Computed values

Compound  Symmetry  System  Method  Result
NbRh₃B  Pm3̄m  -  PBEsol+DMFT  long-time d-shell moment in the paramagnet (maximum over sites) 0.479 Bohr magnetons; largest unscreened (instantaneous) d-shell local moment 1.775 Bohr magnetons; m*/m_band 1.265
CaFeOTe  P2₁/m  -1% equibiaxial strain in (001)  PBEsol+DMFT  long-time d-shell moment in the paramagnet (maximum over sites) 3.764 Bohr magnetons; largest unscreened (instantaneous) d-shell local moment 3.799 Bohr magnetons